At the r2SCAN level, Pt3RhMn (Cmcm) shows an electric field gradient (EFG) V_zz at rhodium nuclei of -0.97 ×10²¹ V/m².
According to r2SCAN, MoNiIr (Imm2) has an electric field gradient (EFG) V_zz at molybdenum nuclei of 1.29 ×10²¹ V/m², an asymmetry parameter η of the Mo EFG tensor of 0.08, a magnitude of C_Q(Mo) of 0.688 MHz and a highest-frequency Mo NQR line of 0.206 MHz.
At the r2SCAN+rVV10 level, TiHgK2S4 (I-4) shows an electric field gradient (EFG) V_zz at mercury nuclei of 28.9 ×10²¹ V/m², an asymmetry parameter η of the Hg EFG tensor of 0.00, a magnitude of C_Q(Hg) of 270 MHz and a highest-frequency Hg NQR line of 135 MHz.
At the r2SCAN level, ZrNiAuAl (P-6m2) shows an electric field gradient (EFG) V_zz at gold nuclei of -0.02 ×10²¹ V/m².
At the r2SCAN level, AuRh2Zr2 (P4/mbm) shows an electric field gradient (EFG) V_zz at gold nuclei of 34.5 ×10²¹ V/m², an asymmetry parameter η of the Au EFG tensor of 0.00, a magnitude of C_Q(Au) of 457 MHz and a highest-frequency Au NQR line of 228 MHz.
According to r2SCAN+rVV10, IrBa8F2 (C2/m) has an electric field gradient (EFG) V_zz at iridium nuclei of 5.99 ×10²¹ V/m², an asymmetry parameter η of the Ir EFG tensor of 0.07, a magnitude of C_Q(Ir) of 118 MHz and a highest-frequency Ir NQR line of 59.1 MHz.
According to r2SCAN, InIrSr (Pnma) has an electric field gradient (EFG) V_zz at iridium nuclei of 10.8 ×10²¹ V/m² and an asymmetry parameter η of the Ir EFG tensor of 0.92.
According to r2SCAN, Al3Ir2Y3 (Pnma) has an electric field gradient (EFG) V_zz at iridium nuclei of -13.3 ×10²¹ V/m², an asymmetry parameter η of the Ir EFG tensor of 0.88, a magnitude of C_Q(Ir) of 262 MHz and a highest-frequency Ir NQR line of 147 MHz.
According to r2SCAN+rVV10, Ir2BaF12 (P-1) has an electric field gradient (EFG) V_zz at iridium nuclei of 41.4 ×10²¹ V/m² and an asymmetry parameter η of the Ir EFG tensor of 0.06.
At the r2SCAN level, Ir2Ta4N (Fd-3m) shows an electric field gradient (EFG) V_zz at iridium nuclei of 11.7 ×10²¹ V/m², an asymmetry parameter η of the Ir EFG tensor of 0.00, a magnitude of C_Q(Ir) of 230 MHz and a highest-frequency Ir NQR line of 115 MHz.
At the r2SCAN level, NbPd3Pt4 (I4/mmm) shows an electric field gradient (EFG) V_zz at platinum nuclei of -6.93 ×10²¹ V/m² and an asymmetry parameter η of the Pt EFG tensor of 0.09.
At the r2SCAN level, PtTa4C2 (Cmcm) shows an electric field gradient (EFG) V_zz at platinum nuclei of 25.2 ×10²¹ V/m², an asymmetry parameter η of the Pt EFG tensor of 0.45 and an asymmetry parameter η of the C EFG tensor of 0.33.
According to r2SCAN, GaIr2MgSr2 (Ibam) has an electric field gradient (EFG) V_zz at iridium nuclei of -4.49 ×10²¹ V/m², an asymmetry parameter η of the Ir EFG tensor of 0.96, a magnitude of C_Q(Ir) of 88.5 MHz and a highest-frequency Ir NQR line of 50.6 MHz.
At the r2SCAN level, InAuTi2 (P4/mmm) shows an electric field gradient (EFG) V_zz at gold nuclei of -27.6 ×10²¹ V/m² and an asymmetry parameter η of the Au EFG tensor of 0.00.
At the r2SCAN level, Pd3IrLa2Ge4 (P4mm) shows an electric field gradient (EFG) V_zz at iridium nuclei of 1.30 ×10²¹ V/m², an asymmetry parameter η of the Ir EFG tensor of 0.00, a magnitude of C_Q(Ir) of 25.6 MHz and a highest-frequency Ir NQR line of 12.8 MHz.
At the r2SCAN level, Ba3Pt2Au3 (Cmcm) shows an electric field gradient (EFG) V_zz at platinum nuclei of 24.1 ×10²¹ V/m² and an asymmetry parameter η of the Pt EFG tensor of 0.20.
According to r2SCAN+rVV10, Os2Ca2I (P63/mmc) has an electric field gradient (EFG) V_zz at osmium nuclei of 8.67 ×10²¹ V/m² and an asymmetry parameter η of the Os EFG tensor of 0.00.
According to r2SCAN, YIr2In5 (Immm) has an electric field gradient (EFG) V_zz at iridium nuclei of 17.5 ×10²¹ V/m², an asymmetry parameter η of the Ir EFG tensor of 0.33, a magnitude of C_Q(Ir) of 345 MHz and a highest-frequency Ir NQR line of 176 MHz.
According to r2SCAN, Ir2RuFe (I4/mmm) has an electric field gradient (EFG) V_zz at iridium nuclei of 4.42 ×10²¹ V/m², an asymmetry parameter η of the Ir EFG tensor of 0.14, a magnitude of C_Q(Ir) of 87.2 MHz and a highest-frequency Ir NQR line of 43.7 MHz.
At the r2SCAN+rVV10 level, Hg2TlNaCl8 (P-1) shows an electric field gradient (EFG) V_zz at mercury nuclei of -43.0 ×10²¹ V/m², an asymmetry parameter η of the Hg EFG tensor of 0.16, a magnitude of C_Q(Hg) of 402 MHz and a highest-frequency Hg NQR line of 202 MHz.
At the r2SCAN level, ThPtSi (I41md) shows an electric field gradient (EFG) V_zz at platinum nuclei of 43.5 ×10²¹ V/m² and an asymmetry parameter η of the Pt EFG tensor of 0.08.
At the r2SCAN level, AuPd6Mo (P4/mmm) shows an electric field gradient (EFG) V_zz at gold nuclei of 5.40 ×10²¹ V/m² and an asymmetry parameter η of the Au EFG tensor of 0.00.
At the r2SCAN level, Pt2YB (P6222) shows an electric field gradient (EFG) V_zz at platinum nuclei of 17.9 ×10²¹ V/m² and an asymmetry parameter η of the Pt EFG tensor of 0.39.
At the r2SCAN level, Ir2Mg2Si (C2/c) shows an electric field gradient (EFG) V_zz at iridium nuclei of -35.6 ×10²¹ V/m² and an asymmetry parameter η of the Ir EFG tensor of 0.27.
According to r2SCAN+rVV10, CeHg2I8 (C2/m) has an electric field gradient (EFG) V_zz at mercury nuclei of -20.4 ×10²¹ V/m², an asymmetry parameter η of the Hg EFG tensor of 0.06, a magnitude of C_Q(Hg) of 191 MHz and a highest-frequency Hg NQR line of 95.4 MHz.
According to r2SCAN, Ca2Au4Zn5 (Fmmm) has an electric field gradient (EFG) V_zz at gold nuclei of -14.6 ×10²¹ V/m² and an asymmetry parameter η of the Au EFG tensor of 0.19.
At the r2SCAN level, IrAgAsO6 (P-31c) shows an electric field gradient (EFG) V_zz at iridium nuclei of 5.54 ×10²¹ V/m², an asymmetry parameter η of the Ir EFG tensor of 0.59, a magnitude of C_Q(Ir) of 109 MHz and a highest-frequency Ir NQR line of 57.7 MHz.
According to r2SCAN, PtIrTiMg (I-4m2) has an electric field gradient (EFG) V_zz at iridium nuclei of 8.70 ×10²¹ V/m², an asymmetry parameter η of the Ir EFG tensor of 0.00, a magnitude of C_Q(Ir) of 172 MHz and a highest-frequency Ir NQR line of 85.8 MHz.
At the r2SCAN level, Al3CuIr2Zr2Hf (Amm2) shows an electric field gradient (EFG) V_zz at iridium nuclei of 43.1 ×10²¹ V/m², an asymmetry parameter η of the Ir EFG tensor of 0.04, a magnitude of C_Q(Ir) of 849 MHz and a highest-frequency Ir NQR line of 425 MHz.
At the r2SCAN level, AuAgPtPd (R3m) shows an electric field gradient (EFG) V_zz at platinum nuclei of -8.33 ×10²¹ V/m² and an asymmetry parameter η of the Pt EFG tensor of 0.00.
According to r2SCAN, IrSrGe3 (I4mm) has an electric field gradient (EFG) V_zz at iridium nuclei of -1.30 ×10²¹ V/m² and an asymmetry parameter η of the Ir EFG tensor of 0.00.
At the r2SCAN level, Hf6FePt2 (Amm2) shows an electric field gradient (EFG) V_zz at platinum nuclei of 30.0 ×10²¹ V/m² and an asymmetry parameter η of the Pt EFG tensor of 0.79.